DFT results

Calculations on a Ge substitutional on Ga paired with a Cd substitutional on Ga in α-GaN (charge +1, spin 1/2, about C1 symmetry, nucleus: Ga with 4 N at 1.93 to 1.95 Å, 1.95 Å from the atom with the most spin, the lower in isotropic coupling's size of 2 such) with HSE06 (remark: the isotropic part lacks core polarization) yield a principal value of A(⁶⁹Ga) closest to zero of -83.2 MHz, a middle principal value of A(⁶⁹Ga) by magnitude of -86.5 MHz and a principal value of A(⁶⁹Ga) with the greatest magnitude of -87.8 MHz.